Calculated properties

Formula, Symmetry, Case, Functional, Remark, Result
GaSb₂Se, "C2/m, No. 12", relaxed from P1̄, DFT (PBEsol), -, energy relative to the C2/m structure -4.62 meV/atom
C₁₄H₁₂F₁₂I₂N₂, "P1̄, No. 2", under 4 GPa, r2SCAN meta-GGA, doubtful, hole mass (harmonic mean over directions) 3.441 m_e
Sc₆AsS₄, "Cmcm, No. 63", -, BEEF-vdW, -, calculated band gap 0.00 eV
double perovskite NaLa₂TaO₆, -, biaxially strained by +0.8% in the (100) plane, r2SCAN meta-GGA, -, longest distance from La to its first shell of neighbours 2.848 Å; strain normal to the (100) plane -0.565 %
Pd₅S₅O₃, "Cm, No. 8", -, PBEsol+DMFT, -, largest lasting moment of a d shell in the paramagnet 0.156 μB; largest instantaneous moment of a d shell 1.102 μB; mass enhancement of the quasiparticles 1.109
Nb4N3, R-3m, -, PET-MAD-S 1.6 (machine-learned potential), -, formation energy -1.04 eV/atom
VMo₂Se₄Te₂, "P3m1, No. 156", -, r2SCAN+rVV10, -, volume 23.0 Å³/atom
vanadium cobalt nickel silicide (V₄CoNi₃Si₄), "Pmm2, No. 25", -, r2SCAN+rVV10, -, density of states within about 0.4 eV of the Fermi level 0.567 states/eV per atom
CuHgAlTe3, Cm, -, r2SCAN meta-GGA, -, bulk modulus 49 GPa
SmSb2O4Cl, P4/mmm, -, r2SCAN meta-GGA, -, magnetic moment 0.62 μB/atom
Rh7Co, Fm-3m, -, HSE06 hybrid DFT, not the ground state, magnetic moment 0.41 μB/atom
TaNbRu₄ intermetallic, "P3̄m1, No. 164", -, PET-OMat-S (machine-learned potential), -, bulk modulus 257 GPa
nickel vanadium oxide (NiVO₄), "C2/m, No. 12", -, r2SCAN meta-GGA, -, lattice constant a 11.49 Å; lattice constant b 3.672 Å; lattice constant c 6.506 Å; density 4.393 g/cm³; mean distance to the nearest neighbour 1.757 Å; β of the conventional cell 107.1 °
scandium indium gallium nitride (ScIn₆GaN₈), "P3m1, No. 156", -, r2SCAN meta-GGA, -, electron effective mass 0.10 m_e
YHfPt₆ intermetallic, "Cmmm, No. 65", Cmmm atomic arrangement, r2SCAN meta-GGA, -, density of states within about 0.4 eV of the Fermi level 0.461 states/eV per atom; energy relative to the P4/mmm order 6.538 meV/atom
Ba₅TaSb₃O₁₅, "P3m1, No. 156", -, TPSSh, -, calculated smallest direct gap 2.137 eV